First-principles data

gaseous Pt(MeCp)HMe2, name: hydridodimethyl(methylcyclopentadienyl)platinum by ωB97X-D3(BJ) => smallest C-Pt-MeCp angle 128 degrees, largest C-Pt-MeCp angle 130 degrees, H-Pt-MeCp angle 132 degrees